CoPtIrO6 in P-31c, at 300 K | r²SCAN+U | lattice thermal conductivity (κ_l) along [100] 13 W/m-K | lattice thermal conductivity along the b axis 13 W/m-K | lattice thermal conductivity along the c axis 6.0 W/m-K
hexagonal Y6Ca2BaO12 in P-6, hexagonal, temperature: 600 K | DFT (r2SCAN) | lattice thermal conductivity (κ_l) along [100] 1.5 W/m-K | lattice thermal conductivity along the b axis 1.5 W/m-K | lattice thermal conductivity along the c axis 3.0 W/m-K